DFT results

r²SCAN+rVV10 gives one strontium atom on free-standing graphene with a single carbon vacancy whose 3 rim atoms are replaced by nitrogen (as adsorbed) (remark: this method missed its lab check) a normal distance to the central plane of the 2D layer of 1.85 angstrom. r²SCAN on HSE06 geometries gives the complex formed by a N dopant on an O site and the H interstitial in HfSiO4 in I41/amd (charge -1, spin 1/2, about C1 symmetry, nucleus: N with 1 H at 1.03 Å, 1 Si at 1.70 Å and 2 Hf at 2.18 to 2.28 Å, part of the defect, 3.86 Å from the atom with the most spin) (remark: this charge is never the stable one; in a test radical the isotropic part was over 25% off the all-electron value) an isotropic part of the nitrogen-14 hyperfine tensor of -0.23 MHz and an axial part b of the ¹⁴N hyperfine interaction (A∥ = a_iso + 2b) of 0.06 MHz. RPBE//rev-vdW-DF2 gives the H-elimination step SiHN(C(CH3)(NCH3))(CH3)(ad) → SiN(C(CH3)(NCH3))(CH3)(ad) + H(ad) on Co(0001) an activation energy (Ea) relative to the adsorbed reactant state of 0.77 eV. r²SCAN+rVV10 gives atomic H adsorbed on bare α-Al2O3(1-102) (coverage 0.82 per nm²) a distortion energy of the surface on adsorption of 1.72 eV, an interaction energy between the deformed adsorbate and the deformed surface of -2.51 eV, an E_ads,nl (nonlocal dispersion part of the adsorption energy) of -0.06 eV, a ΔE_ZPE on adsorption of 0.31 eV and a highest harmonic vibrational frequency of the adsorbate of 3187 cm-1. HISS + transition-state theory with a kT/h prefactor predicts that an N vacancy near the SiO2/Al0.25Ga0.75N interface, polar faces of Al0.25Ga0.75N (1.3 Å into the Al0.25Ga0.75N from interface 1, the metal face, (0001), of Al0.25Ga0.75N against SiO2, total charge +2, reaction: H in the N vacancy → the vacancy + H on a nearby anion) (remark: one path at one site in one model; may include a change elsewhere in the stack; not checked against measurements) has a log10 kf (kf in s⁻¹, ZPE-corrected) at 125 °C of -7.4, a log10 kf (kf in s⁻¹, ZPE-corrected) at 400 °C of 1.1, a log10 of the ZPE-corrected reverse rate constant in s⁻¹ at 125 °C of -15.4 and a log10 of the ZPE-corrected reverse rate constant in s⁻¹ at 400 °C of -3.6. r²SCAN+rVV10 gives the reaction Si-O + HCl → Si-Cl + H-O of one molecule with one Si-O bond in organosilicate glass (SiCOH) with one methyl group to each Si (modelled as Si22C22O33H66) (at one 1.63 Å bond picked as typical, with the attacked Si bonded to 3 O and 1 C, and the leaving O to 2 Si at an angle of 145° to the bond, at the transition state) (remark: the glass is a bond-switching model) a q_Bader(attacked Si) of 3.03 e, a QTAIM charge of the leaving O atom of -1.51 e, a Bader charge of the chlorine from the molecule of -0.73 e and a Bader charge on the transferred H atom of 0.65 e. r²SCAN+rVV10 predicts that the 8-cation-layer CeO2(110) slab (fluorite, Fm-3m) in vacuum (biaxial strain ε = -2%, bare surfaces) (remark: the same calculation in HSE06 missed its lab check; the k-mesh can miss a band edge) has an IE from the bulk valence band edge (two-face mean) of 5.40 eV. RPBE on rescaled r²SCAN geometries gives a free-standing (111) nanofilm (thickness 1.83 nm) of W in Im-3m (20-atomic-layer-thick film) (remark: not checked against measurements) an excess energy with respect to bulk at 0 K of 0.371 eV/atom and an excess energy per unit nominal surface area at 0 K of 3.36 J m-2. RPBE on r²SCAN geometries gives Cu diffusion via vacancies in TaC in Fm-3m (C-substitutional, in a pair with V_C, rich limits at Δμi = 0 or zero vacancy formation energy, whichever is reached first, without other compounds) (remark: the same calculation in r2SCAN missed its lab check; diffusion in real samples may be far faster) a Q with thermal equilibrium vacancies (Ta-rich limit) of 2.57 eV and a Q with thermal equilibrium vacancies (C-rich limit) of 2.99 eV. r²SCAN+rVV10 predicts that bis(ethylbenzene)molybdenum adsorbed on a full inhibitor layer of trimethoxy(propyl)silane (bound by Si(nPr)(OMe)3 → SiC5H13O2* + CH3O*; 1.7 per nm²), less one molecule per cell, on clean TiN(100) (surface cell area 1.78 nm²) (remark: its electronic state is in doubt) has a nearest-neighbour distance from the molecule's H to surface Ti of 3.10 angstrom, a z-position of the precursor Mo relative to the top heavy atom of the undisturbed layer of 1.1 angstrom and a Bader charge of the adsorbate of -0.01 e. HSE06 predicts that an As atom (bonded to 3 Ga at 2.47 to 2.48 Å and 1 Hf at 3.28 Å; 0.7 Å into the GaAs from the interface) in a stack of HfO2 film on the GaAs(110) substrate (remark: one small model of the interface) has an As IAO charge (ground state) of -0.31 e. optB88-vdW//r²SCAN+rVV10 predicts that the reaction Ru(EtCp)2 → C14H17Ru* + H* (by C-H scission; Ru(EtCp)2 = bis(ethylcyclopentadienyl)ruthenium) at a full inhibitor layer of acetic acid (bound by AcOH → C2H3O2* + ½ H2; 7.6 per nm²), less one molecule per cell, on Ru(0001) (clean surface) (surface cell area 1.57 nm²) (remark: not checked against measurements) has an ETS − E(separated reactants) of 0.58 eV, a barrier height measured from the adsorbed state of 1.39 eV, a change in transition-state energy on inhibition, inhibited minus uninhibited, most favourable site on each surface of 2.26 eV and a reaction energy with the products still adsorbed, referenced to the separated reactants of 0.11 eV.